Calculated properties

According to rev-vdW-DF2, the dissociation of adsorbed MoN into adsorbed Mo and N on Mo(110) (remark: this method missed its lab check) has a forward activation barrier from the adsorbed reactant of 0.52 eV.
At the rev-vdW-DF2 level, decomposition of surface-bound RuH(PF3)4 to Ru(PF3)4* and H* on Ru/Si-terminated CsCl-type RuSi (110) (remark: this method missed its lab check; only an estimate, as no saddle converged) shows a forward activation barrier from the adsorbed reactant of 0.48 eV.
According to RPBE//rev-vdW-DF2, the reaction SiClI3* → SiClI2* + I* on Si-terminated TiSi(210) (axes b < c < a) (remark: an adsorbate has partly split; it probably has a faster way to split) has a forward activation barrier from the adsorbed reactant of 0.29 eV.
According to optB88-vdW//rev-vdW-DF2, Mo(NH)I2* → MoI2* + NH* on the Mo/N-terminated β-Mo2N(001) surface (remark: the same calculation in rev-vdW-DF2 missed its lab check; the program warned about an electronic state) has a forward activation barrier from the adsorbed reactant of 0.80 eV.
According to optB88-vdW//rev-vdW-DF2, CCCHCHCC* → CCHCHCC* + C* on Al/Ni-terminated NiAl(110) (remark: the same calculation in rev-vdW-DF2 missed its lab check) has a forward activation barrier from the adsorbed reactant of 1.79 eV.
At the optB88-vdW//rev-vdW-DF2 level, the surface reaction SiH3SiHSiH3(ad) → SiH3SiH(ad) + SiH3(ad) on Si-terminated MoSi2(10-11) (hexagonal phase) (remark: the same calculation in rev-vdW-DF2 missed its lab check; a lower path, on which other bonds change too, may exist; the barrier may be far too high, as the path may not begin at the reactant's lowest pose) shows a forward activation barrier from the adsorbed reactant of 0.49 eV.
According to rev-vdW-DF2, the reaction CH3C* → CH2C* + H* on Si-terminated C54-TiSi2(111) (remark: this method missed its lab check) has a forward activation barrier from the adsorbed reactant of 0.64 eV.
According to RPBE//rev-vdW-DF2, the elementary step SiH2F2* → SiHF2* + H* on the Si-terminated (011) surface of MnP-type RhSi (axes b < a < c) (remark: the barrier may be too low, as DFT didn't follow the whole path) has a forward activation barrier from the adsorbed reactant of 0.03 eV and an E_a,app (from the gas-phase reactant) of 0.09 eV.
According to rev-vdW-DF2, the reaction Cu(P(CH3)3)(Cp)* → Cu(cyclo[CCHCHCHCH])(P(CH3)3)* + H* on Al-terminated θ-CuAl2(001) (remark: this method missed its lab check) has a forward activation barrier from the adsorbed reactant of 1.05 eV and an E_a,app (from the gas-phase reactant) of -0.72 eV.
At the r²SCAN+rVV10//rev-vdW-DF2 level, CF3(ads) → CF2(ads) + F(ads) on the Ir(111) surface (remark: the same calculation in rev-vdW-DF2 missed its lab check) shows a forward activation barrier from the adsorbed reactant of 0.29 eV.
According to r²SCAN+rVV10//rev-vdW-DF2, the formation of CH3* and OH* from CH3OH* on rhodium (111) precovered with CO at an areal density of 6.0 × 10¹⁴ cm⁻² (surface cell area 1.01 nm²) (remark: the same calculation in rev-vdW-DF2 missed its lab check on clean surfaces' barriers; the slab's lower magnetic state isn't used) has a forward activation barrier from the adsorbed reactant of 1.72 eV, a reverse E_a relative to isolated adsorbed products of 1.65 eV, an E_a,app (from the gas-phase reactant) of 0.42 eV and a ΔE_a,app (covered − clean), with gas-phase reference states of -0.68 eV.
At the rev-vdW-DF2 level, loss of one H atom from adsorbed CH3CHCH to the surface, forming CH3CCH* and H*, on Si-terminated TaSi2(10-12) (remark: this method missed its lab check) shows a forward activation barrier from the adsorbed reactant of 0.65 eV.
According to optB88-vdW//rev-vdW-DF2, O loss from cyclo[CH(O)CH2CHCHCHCH2CH2CH]* to the surface, giving cyclo[CH2CH2CHCHCH2CHCHCH]* + O*, on Cu(111) (remark: the same calculation in rev-vdW-DF2 missed its lab check) has a forward activation barrier from the adsorbed reactant of 0.79 eV.
According to RPBE//rev-vdW-DF2, CH3CCHC(CH3)O(a) → CH3CCHCCH3(a) + O(a) on IrAl(110)-Al/Ir has a forward activation barrier from the adsorbed reactant of 0.62 eV.
At the RPBE//rev-vdW-DF2 level, loss of one H atom from adsorbed SiH2F to the surface, forming SiHF* and H*, on Si-terminated NbSi2(10-12) (remark: further bonds break past the saddle) shows a forward activation barrier from the adsorbed reactant of 0.12 eV.
At the rev-vdW-DF2 level, CH3CNHCH3(a) → CH3CNHCH2(a) + H(a) on NiSi(111)-Ni/Si (remark: this method missed its lab check) shows a forward activation barrier from the adsorbed reactant of 1.60 eV.
According to rev-vdW-DF2, N(CH3)3 loss from surface-bound Al(N(CH3)3), with both fragments remaining adsorbed, on Al/Sc-terminated Al3Sc(111) (remark: this method missed its lab check) has a forward activation barrier from the adsorbed reactant of 0.62 eV.
At the rev-vdW-DF2 level, loss of one H atom from adsorbed CH3OH to the surface, forming CH3O* and H*, on Al-terminated Al3Ti(110) (remark: this method missed its lab check) shows a forward activation barrier from the adsorbed reactant of 0.54 eV and an E_a,app (from the gas-phase reactant) of -0.16 eV.
According to rev-vdW-DF2, the reaction H2* → 2 H* on Al-terminated RuAl(100) precovered with 1.9 tmm per nm² (1.07 nm² cell, tmm: trimethylenemethane) (remark: this method missed its lab check on clean surfaces' barriers) has a forward activation barrier from the adsorbed reactant of 0.79 eV, a reverse E_a relative to isolated adsorbed products of 1.08 eV, an E_a,app (from the gas-phase reactant) of 0.72 eV and a ΔE_a,app (covered − clean), with gas-phase reference states of -0.09 eV.
At the RPBE//rev-vdW-DF2 level, Al(CH3)Cl2* → AlCl2* + CH3* on Al/Co-terminated CoAl(110) shows a forward activation barrier from the adsorbed reactant of 0.63 eV and an E_a,app (from the gas-phase reactant) of -0.15 eV.
According to RPBE//rev-vdW-DF2, the formation of AlBr2* and N(CH3)2* from Al(N(CH3)2)Br2* on the Al3Ta(110) surface terminated by aluminum has a forward activation barrier from the adsorbed reactant of 1.02 eV and an E_a,app (from the gas-phase reactant) of -0.53 eV.
According to RPBE//rev-vdW-DF2, the surface reaction CH2NH2_ads → CH2_ads + NH2_ads at the Hf/N-terminated (100) surface of HfN (remark: the program warned about an electronic state) has a forward activation barrier from the adsorbed reactant of 1.00 eV.
According to optB88-vdW//rev-vdW-DF2, the reaction Ni(EtCp)2* → Ni(EtCp)* + (EtCp)* on Ni-terminated δ-Ni2Si(100) (axes b < a < c) (remark: the same calculation in rev-vdW-DF2 missed its lab check; the path may rise further; only an estimate, as no saddle converged) has a forward activation barrier from the adsorbed reactant of 0.83 eV and an E_a,app (from the gas-phase reactant) of -1.27 eV.
At the optB88-vdW//rev-vdW-DF2 level, the reaction Ru(tmm)(CO)3* → Ru(CO)3* + tmm* on Ru(0001) (tmm: trimethylenemethane) (remark: the same calculation in rev-vdW-DF2 missed its lab check; DFT didn't follow the whole path) shows a forward activation barrier from the adsorbed reactant of 0.49 eV and an E_a,app (from the gas-phase reactant) of -2.72 eV.